First-principles data

r2SCAN with HSE06's shift gives non-crystalline 34.1Al<sub>2</sub>O<sub>3</sub>·48.5SiO<sub>2</sub>·17.4Na<sub>2</sub>O (remark: a learned potential made the glass) a calculated Tauc bandgap E<sub>g</sub> of 5.86 eV and an index of refraction at 633 nm of 1.532.

r2SCAN with HSE06's shift predicts that non-crystalline 61.3SiO<sub>2</sub>·18.3CaO·7.5Li<sub>2</sub>O·12.9TiO<sub>2</sub> (remark: a learned potential made the glass) has a calculated Tauc bandgap E<sub>g</sub> of 5.03 eV and an index of refraction at 633 nm of 1.616.